Computed values

Within HSE06 on r2SCAN geometries, AlSb (F-43m) (in tension along [100], other stresses relaxed) (remark: the same calculation in r2SCAN missed its lab check) is found to have an ideal strength in tension, estimated at the strain where the r2SCAN stress peaks of 18.0 GPa.
Within HSE06-D3(BJ)//r2SCAN+rVV10, the etch step (*Si)(*SiH)2SiBr + HBr(g) → (*SiH)2SiBr2 + *SiH (HBr breaking the Si-Si back bond) on Si(110) with a single hydrogen atom chemisorbed on each first-layer silicon atom (1.25 nm² cell) (remark: its k-points omit Γ, so the gap may be too wide) is found to have a calculated band gap of the thin slab before the reaction step, including surface states of 2.51 eV, an E_HOMO − E_vac of the slab before reaction of -5.71 eV, an energy of the lowest unoccupied state of the initial slab, referenced to vacuum of -3.20 eV, a calculated Eg of the thin slab at the TS, surface states included of 1.99 eV and a calculated energy gap Eg of the thin slab with its surface states after reaction, before product desorption of 2.54 eV.
a single Pt adatom on monolayer 1T-HfS2 was studied in r2SCAN+rVV10, where its nearest-neighbor S distance at the lowest-energy site equals 2.33 angstrom, its zad − z_top(clean) at the lowest-energy site equals 0.55 angstrom, its atoms-in-molecules (AIM) charge at the lowest-energy site equals -0.20 e and its size of the adatom's Hirshfeld spin moment at its lowest-energy binding site equals 0.00 μB.
Within DFT-PBEsol, La,Ta-codoped polar orthorhombic Hf₀.₅Zr₀.₅O₂ (Pca2₁) with 6.25% La and 6.25% Ta on the cation sites ((001) film at 0% biaxial strain, one quasi-random Hf14Zr14La2Ta2O64 cell, uniform polarization reversal with oxygen crossing the cation planes, through Pbcm) (remark: not checked against measurements) is found to have an energy barrier to polarisation reversal, ΔEb of 142.3 meV per formula unit, a reaction energy of polarization switching, E_final − E_initial, without dopant rearrangement of 0.0 meV per formula unit and a spontaneous polarisation along c, taken as half the switched charge of 68.4 μC/cm².
The reaction N-H* + TiBr4 → N-TiBr3* + HBr (first ligand exchange) on β-Si3N4(0001) with 6.0 NH2 and 6.0 NH per nm² (1.50 nm² cell) was studied in HSE06-D3(BJ)//r2SCAN+rVV10 with a ωB97M-V cluster correction (remark: not checked against measurements), where its adsorption energy prior to reaction (negative values indicate binding) equals -1.07 eV, its net energy change from isolated reactants to isolated products equals -0.27 eV, its ΔE_rxn from separated reactants to products still adsorbed on the surface equals -0.35 eV and its desorption energy of the gas-phase product equals 0.08 eV.
Within r2SCAN+rVV10, the reaction Si-Si + CH3OH → Si-OCH3 + H-Si of one molecule with one Si-Si bond in amorphous SiC:H dielectric whose H atomic fraction is 42% (represented by Si₄₀C₄₄H₆₀) (at one 2.47 Å bond picked as typical, with the attacked Si bonded to 3 C and 1 Si, and the leaving Si to 3 C and 1 Si at angles of 94°, 119° and 126° to the bond, at the transition state) (remark: the glass is a bond-switching model) is found to have an imaginary-mode wavenumber with the rest of the host held rigid of 940 cm-1, a r(Si_attacked···Si_leaving) of 2.94 angstrom, a separation between the Si under attack and the incoming molecule's O of 2.10 angstrom, a separation between the incoming molecule's O and the transferred H of 1.19 angstrom and a Si(leaving)–H(transferred) distance of 1.74 angstrom.
An O atom (bonded to 2 Ga and 2 Zn; 2.84 Å from the defect) at an O vacancy holding two H (charge 0; as two H on metals; the missing O was bonded to 1 Ga and 2 Zn; nearest metals Ga at 1.8 Å, Zn at 2.0 Å, Zn at 2.1 Å, Zn at 2.8 Å and Zn at 3.7 Å) in amorphous oxide of Ga and Zn in the atomic ratio 1:1 was studied in LAK on r2SCAN geometries (remark: such values missed their lab check; a learned potential made the glass), where its C_Q(¹⁷O) equals 2.93 MHz.
one scandium atom incorporated at the silicon lattice site 2.1 Å below the ScSi (010) surface terminated by scandium (axes c < a < b, Sc relaxes off the site) was studied in r2SCAN+rVV10 on rescaled rev-vdW-DF2 geometries (remark: the same calculation in rev-vdW-DF2 missed its lab check on pure metals; a host atom moved far off its site), where its energy to replace one silicon atom with scandium using the elemental solids as reservoirs equals 2.99 eV.
the reaction Rh(acac)3* → Rh(acac)2* + acac* on Al/Rh-terminated RhAl(110) (acac: acetylacetonate) was studied in r2SCAN+rVV10//rev-vdW-DF2 (remark: this method puts whole depositions too far uphill), where its reaction energy with each species adsorbed separately equals -2.02 eV.
A Br atom (bonded to 2 La of the surface; accepting 2 H bonds from O) of reacted HBr (split into Br (on La) and H (on O)) on hexagonal La₂O₃(0001) hydroxylated to 10.0 OH groups/nm² (coverage 0.83 per nm²) was studied in HSE06 ΔSCF on r2SCAN+rVV10 geometries (remark: its lab check passed, but had no case like this; one of several forms of this termination; the surface is metastable, as it has a lower form; other products may be lower; a little less sure, as it converged slowly), where its binding energy Eb of the bromine 3d5/2 level with respect to the vacuum level of the surface without adsorbates (calibrated to one measured line) equals 72.13 eV.
The reaction H2O(g) → OH* + H* (dissociative adsorption; OH goes to the Ga atom and H to the As atom) at two bonded surface atoms (bare Ga and bare As) on clean GaAs(110) surface (1.35 nm² cell) was studied in r2SCAN+rVV10, where its TS distance between the O and Ga atoms that become bonded equals 1.88 angstrom, its TS distance between the H and As atoms that become bonded equals 1.69 angstrom, its d(O–H) at the TS (bond cleaved) equals 1.47 angstrom and its minimum possible magnitude of the imaginary frequency at the saddle point equals 751 cm-1.
CH₃CH₂O adsorbed on Mo(110) in the presence of 1.7 preadsorbed ethylbenzene molecules per nm² (1.75 nm² cell, PhEt: ethylbenzene) was studied in r2SCAN+rVV10//rev-vdW-DF2 (remark: the same calculation in rev-vdW-DF2 missed its lab check on clean surfaces; the search may have missed a lower arrangement of the layer), where its formation energy referenced to gas-phase CH₄, H₂O and H₂ equals 0.11 eV.
Within DFT-PBEsol, W_Si at the Σ11 (113)[11̄0] symmetric tilt grain boundary in CaF2-type NiSi₂ (one solute atom per 0.72 nm²) (remark: not checked against measurements) is found to have a segregation energy from its most stable form, off the lattice sites beside an empty Si site, in bulk NiSi2 (negative if bound) (most stable site) of -0.83 eV.
A Ga atom (with a share of the trapped electrons; neighbours O at 1.90, 1.91 and 1.94 Å; nearest metal Zn at 2.44 Å; 2.34 Å from the defect) at interstitial H (charge -1; as a hydroxyl; nearest metals Ga at 2.3 Å, Ga at 2.5 Å, Ga at 2.5 Å, Zn at 3.0 Å and Zn at 3.5 Å) in amorphous oxide of Ga and Zn in the atomic ratio 1:2 was studied in DFT-r2SCAN (remark: a learned potential made the glass; metals trap two of the electrons, and in HSE06 such forms are almost never as stable as charge +1), where its excess s-electron population in the atomic sphere over that of the same atom in the absence of the defect equals 0.13.
An ordered monolayer of the phosphonic acid C10H6F17O3P (R-PO(OH)2 → RPO3H* + ½ H2, R = 1H,1H,2H,2H-perfluorodecyl) on pristine (111) facet of Rh (2.3 molecules per nm², 1 per cell) was studied in BEEF-vdW on rev-vdW-DF2 geometries (remark: this kind of calculation missed its lab check; such changes were mostly too negative), where its change in work function after coating (Δφ) equals -0.37 eV.
A Ga atom (bonded to 4 O; 3.96 Å from the defect) at interstitial H (charge -1; as H on metal; nearest metals Ga at 1.6 Å, In at 2.3 Å, Zn at 2.7 Å, In at 2.8 Å and In at 3.3 Å) in a-InGaZnO (In:Ga:Zn = 3:2:1) was studied in LAK on r2SCAN geometries (remark: such values missed their lab check; a learned potential made the glass; usually not the lowest form at this charge), where its quadrupole interaction constant C_Q of the ⁷¹Ga nucleus equals -13.8 MHz.